Computed values

When a neutral strontium vacancy defect (VSr) in trigonal MgSr$_{2}$S$_{3}$ (space group #164) (24-atom cell) is calculated with r2SCAN+rVV10 (remark: doubtful: the moment doesn't fit the electron count, so bands are partly filled on this k-mesh), the computed maximum gap around the Fermi energy is 2.958 eV and the computed occupied-unoccupied gap is 0.000 eV. When a tin atom occupying a gallium lattice site (SnGa) in orthorhombic ordered In$_{0.75}$Ga$_{0.25}$Se (space group #25) (1 in 4) is calculated with HSE06+D3(BJ), the computed maximum gap around the Fermi energy is 0.708 eV and the computed occupied-unoccupied gap is 0.000 eV. We ran BLYP on a zirconium atom occupying a titanium lattice site (ZrTi) in karrooite (magnesium dititanate) (1 in 12) and found that its computed maximum gap around the Fermi energy is 2.989 eV and its computed occupied-unoccupied gap is 2.989 eV. Experiment gives undoped MgTi2O5 (pseudobrookite, Cmcm) a band gap of 3.4 eV. When S substituting for N in Li2CeN2 (space group P-3m1) (1 in 12) is calculated with DFT-r2SCAN, the computed maximum gap around the Fermi energy is 1.296 eV and the computed occupied-unoccupied gap is 0.000 eV.